{"compound": "tetragonal Zn2GeSe4", "space_group": "I-4", "method": "r2SCAN meta-GGA", "formation enthalpy [eV/atom]": -0.61}
{"compound": "monoclinic VOBrCl", "space_group": "C2", "method": "r²SCAN+rVV10", "maximum local moment m_max [μB]": 0.71, "magnetisation μ0M [T]": 0.00, "energetic preference for ferromagnetism over the lowest-lying alternative ordering [meV per magnetic atom]": -10}
{"compound": "cubic Lu2NiPd", "space_group": "Fm-3m", "method": "PBEsol with the coupling to phonons", "Sommerfeld coefficient [mJ/(mol K²)]": 7.14}
{"compound": "monoclinic Cu2BeF6", "space_group": "P21/c", "method": "r²SCAN+rVV10", "ρ_calc [g/cc]": 4.26, "atomisation energy per atom [eV/atom]": 4.28}